DFT results

Ru7Co (space group Fm-3m), biaxial ε_∥ = +0.8%, (001) plane | r2SCAN | volume 13.3 Å³/atom
Cu2ZnPbS4 (space group I-42m) | PET-OMat-S (machine-learned potential) | shear modulus (Hill average) 24.13 GPa | Young's modulus (Hill average) 64.24 GPa | Poisson's ratio (Hill average) 0.331 | longitudinal speed of sound in a polycrystal 4.292 km/s | transverse speed of sound in a polycrystal 2.157 km/s | elastic Debye temperature 260.5 K
Ta5Se4 (space group I4/m) | LDA (remark: doubtful: it includes the strain energy of another functional's geometry) | formation energy -0.49 eV/atom
C16H10HgN4S4 (space group C2) | rVV10 | calculated smallest direct gap 2.123 eV
Sn2SeO5 (space group P-421c), at the lattice parameters of Sn2SO5 | HSE06 | mean distance to the nearest neighbour 1.825 Å | mean distance from the Se site to its 4 nearest neighbours 1.639 Å
YSc2In2N5 (space group I4/mmm) | r²SCAN+rVV10 (remark: doubtful: it includes the strain energy of another functional's geometry) | formation energy -1.30 eV/atom
CoNi3SiGe (space group P-6m2) | LDA | volume 10.7 Å³/atom
ZrNH (space group P4/nmm) | B1WC (remark: doubtful: it includes the strain energy of another functional's geometry) | energy relative to the F-43m order 187.7 meV/atom
Sn2HgSeTe2 (space group I4/mmm) | GAM | density of states within about 0.2 eV of the Fermi level 0.122 states/eV per atom
TiPt2CoGe2 (space group P-6m2) | HSE06 | net magnetic moment 0.34 μB/atom
C9H7N3OSe (space group P-1) | HSE06+D3 | volume 10.9 Å³/atom
In3CuO (space group P4/mbm) | PBEsol | elastic constant C11 42.05 GPa | elastic constant C12 92.64 GPa | elastic constant C13 53.17 GPa | elastic constant C33 96.40 GPa | elastic constant C44 -12.45 GPa
CuCoRhF6 (space group P312) | PBEsol | net magnetic moment 0.33 μB/atom
FrKGaAgCl6 (space group F-43m) | PBEsol | shear modulus (Hill average) 12.23 GPa | Young's modulus (Hill average) 32.82 GPa | elastic constant C11 52.50 GPa | elastic constant C12 25.81 GPa | elastic constant C44 11.53 GPa
LaSi4C4 (space group P-6m2) | N12 | density of states within about 0.2 eV of the Fermi level 0.357 states/eV per atom
CsBiSSe (space group R3m), biaxial ε_∥ = -1.6%, (0001) plane | r²SCAN+SOC (remark: doubtful) | hole mass (harmonic mean over directions) 0.756 m_e